DFT results

With r2SCAN+rVV10, we obtain for ScRh6P4 (No. 174) an E_p,mid/E_p,max of the three principal plasma energies of 0.54, a solar absorptivity of a planar surface of 49 %, a visible light transmittance of a film 10 nm thick of 21 %, a Q_LSP (−ε′/ε″) at 633 nm of 0.00, a spectral reflectance at 633 nm of 48 % and a ΔR between polarizations at 633 nm of 6 points.
Calculations on HgSnSe (No. 67) with r2SCAN+rVV10 yield an E_p,mid/E_p,max of the three principal plasma energies of 0.78, a solar absorptivity of a planar surface of 47 %, a visible light transmittance of a film 10 nm thick of 14 %, a Q_LSP (−ε′/ε″) at 633 nm of 0.00, a spectral reflectance at 633 nm of 54 % and a ΔR between polarizations at 633 nm of 24 points.